orthorhombic Cr2PAs in No. 31, uniaxial strain ε = +2% along [010]
functional: TPSS
calculated bandgap energy: 0.00 eV

Ta3SnSe8, two-dimensional (2D) nanosheet
functional: DFT (PBEsol)
calculated bandgap energy: 0.00 eV

cubic perovskite KNbO3, (001) plane strained biaxially by +1.5%
functional: GW (G0W0@PBEsol)
calculated bandgap energy: 2.47 eV

cubic Sc2Ti2O7 in No. 227, at the lattice parameters of Yb2Ti2O7
functional: DFT (PBEsol)
calculated bandgap energy: 2.32 eV